compound  symmetry  system  functional  remark  net moment [μB/atom]
Sc2TiZn6  P6/mmm  -  r2SCAN  -  0.15
A15 Fe (001) surface  -  9.4 Å thick film  r2SCAN  -  2.78
BiSe2Ti  P-6m2  -  r2SCAN  -  0.22
AsCrRh (10-10) surface  P-62m  22.1 Å thick film  r2SCAN  not the ground state  1.31
Fe2Ir (100) surface  C2/m  8.3 Å thick film  PBEsol  -  1.57
Ca2VO4  -  (010) film, about 14 Å thick (on the ordered crystal's own axes), with Mg for the outermost Ca  r2SCAN  -  0.14
AsCrPd  Pnma  -  HSE06  -  1.06
MnCr2TaO8  Cmmm  -  HSE06  not the ground state  0.67
Fe2Mg (10-10) surface  P6_3/mmc  8.3 Å thick film  r2SCAN+rVV10  -  1.74
CoCuRu  -  (10-10)-oriented slab, ≈9 Å thick, Cu → Pd substitution at the outermost Cu sites  r2SCAN  -  0.94
Co3Zn  R-3m  (10-10) surface, 6.5 Å film  PBEsol  -  1.19
Li2O6RuSn  Pnn2  -  optPBE-vdW  -  0.20